Q: What does r²SCAN give for the (111) face of Sc2WAl3 (Cmcm, no. 63)?
A: The E_surf is 1.84 J/m².

Task: estimate the r²SCAN result for the (0001) surface of Cs2B3C15 (P63/mmc).
Answer: E_surf 0.21 J/m²

Task: estimate the r²SCAN+rVV10 result for the (110) surface of Be2TeSe (I-42d).
Answer: E_surf 0.62 J/m²

Q: What does r²SCAN give for the (010) surface of Na2Li2Sr2CaSi2N6 (Cm)?
A: The E_surf is 0.69 J/m².

Task: estimate the r²SCAN result for the (320) surface of BeGeAs2 (Pca21).
Answer: E_surf 0.91 J/m²

Task: estimate the r²SCAN result for the (311) face of InHf4S8 (F-43m, no. 216).
Answer: E_surf 0.49 J/m²

Task: estimate the r²SCAN result for the (110) face of Ta6Co8Be15 (Fm-3m, no. 225) (no spin).
Answer: E_surf 2.91 J/m²

Q: What does r²SCAN give for the (411) face of Li12O4ICl3 (Im-3m, no. 229)?
A: The E_surf is 0.53 J/m².

Task: estimate the r²SCAN+rVV10 result for the (110) face of SiTeS (I2_12_12_1, no. 24).
Answer: E_surf 0.58 J/m²

Q: What does r²SCAN+rVV10 give for the (10-1) face of K2PtTe3 (C2/m, no. 12)?
A: The E_surf is 0.26 J/m².

Q: What does r²SCAN give for the (10-11) surface of ScCo3Al6Si2 (P6/mmm)?
A: The E_surf is 1.03 J/m².

Q: What does r²SCAN give for the (001) surface of ThZr5C2N4 (P21/m)?
A: The E_surf is 1.01 J/m².